Computed values

Calculations on a (100)-oriented surface of Mg2HgCdSe4 (space group P-4m2) with r2SCAN+rVV10 yield a surface energy of 0.51 J/m².
Calculations on the (101) surface of Sc6Rh2Al (space group Immm) with r²SCAN yield a surface energy of 1.49 J/m².
Calculations on the (20-1) surface of Ba17PbCr12S36 (space group C2) with r²SCAN (remark: may be polar) yield a surface energy of 0.68 J/m².
With r²SCAN, we obtain for the (100) surface of TiNbSbO6 (space group Cc) a surface energy of 0.64 J/m².